Simulation summary

Formula, Space group, Case, Method, Remark, Highest zone-center phonon [cm⁻¹]
AlTlBi2, "I-42d, no. 122", -, DFT (PBEsol), without LO-TO splitting, 273
Pb2ZnI6, "P-31m, no. 162", -, rev-vdW-DF2, "doubtful: the pseudopotential, basis or grid may have caused an error; without LO-TO splitting", 162
Cu2ZnSnS2Te2, Fmm2, at 4 GPa, PET-OMat-S (machine-learned potential), without LO-TO splitting, 294
Cu2GeSTe2, "Imm2, no. 44", +3% [001] uniaxial strain, r2SCAN meta-GGA, without LO-TO splitting, 276
Cd2Mg2STe2Se, Amm2, -, PET-OMat-S (machine-learned potential), without LO-TO splitting, 282
ZrCu2Sn, "Fm-3m, no. 225", -, PET-MAD-S 1.6 (machine-learned potential), without LO-TO splitting, 171
In4AlAs4Sb, "R3m, no. 160", -, PET-MAD-S 1.6+D3(BJ) (machine-learned potential), without LO-TO splitting, 360
CaLaRuCu, "Amm2, no. 38", -, HSE06 hybrid DFT, without LO-TO splitting, 192